DFT results

With HSE06 hybrid DFT, we obtain for Pb incorporated on the Ga sublattice (Pb_{Ga}) in IGZO (InGaZnO4) (Cmcm) (sublattice concentration 1/4) a theoretical energy gap between occupied and unoccupied states of 0.000 eV.